Computed values

r2SCAN+rVV10 run on Pbca HfO2(010) on Pca21 ZrO2(100) finished: ideal work of separation = 3.61 J m-2, shortest interatomic distance across the interface = 2.03 Å, interface dipole (ID) = -0.135 eV